Q: What does rVV10 give for RhClBr2 [#12] (remark: doubtful)?
A: The hole conductivity effective mass (directional harmonic mean) is 2.822 m_e.

Task: estimate the r2SCAN meta-GGA result for InRb2AsI6 [#146] (pressure: 1 GPa).
Answer: atomic volume 41.0 Å^3/atom

Task: estimate the GGA-PBEsol result for HfSi3CGe3 [#160] (remark: without LO-TO splitting).
Answer: highest phonon wavenumber at q = 0 (without LO–TO splitting) 682 1/cm

Q: What does HSE06 hybrid DFT give for Al3NP2 [#44] (pressure: 20 GPa)?
A: The calculated smallest valence-to-conduction band gap at the same k-point is 0.521 eV.

Q: What does r2SCAN+D3(BJ) give for ScSb2Se2S2Br [#12] ([010] axis strained uniaxially by +1%)?
A: The atomic volume is 25.0 Å^3/atom.

Task: estimate the r2SCAN meta-GGA result for CdAgZn intermetallic [#187].
Answer: atomic volume 17.4 Å^3/atom

Q: What does HSE06 hybrid DFT give for CuAg2AsS4 [#121]?
A: The calculated VBM–CBM gap is 1.29 eV.

Task: estimate the r2SCAN meta-GGA result for titanium nitride (Ti3N4) [#12].
Answer: atomic volume 10.7 Å^3/atom